rhombohedral ordered Ga₀.₄Al₀.₆P (No. 160), +3.6% uniaxial strain along [11-20], other dimensions held by PET-MAD-S 1.6 (machine-learned potential) → strain-induced change in total energy 12.04 meV per atom, applied uniaxial stress (σ > 0 for tension) 5.108 GPa
monoclinic ScYN₂ (No. 5), +2% biaxial strain in the (010) plane by MACE-MPA-0+D3(BJ) (machine-learned potential) → strain-induced change in total energy 13.92 meV per atom, mean biaxial stress (tension positive) 8.309 GPa
tetragonal AlNi₄Y₂Ge₃ (No. 115), -1.5% uniaxial strain along [100] by SevenNet-0 (machine-learned potential) → strain-induced change in total energy 0.817 meV per atom, applied uniaxial stress (σ > 0 for tension) -1.073 GPa
rhombohedral Mo₃Ti (No. 166), -3% biaxial strain in the (11-20) plane by EAM (force field) → strain-induced change in total energy 37.55 meV per atom, mean biaxial stress (tension positive) -13.27 GPa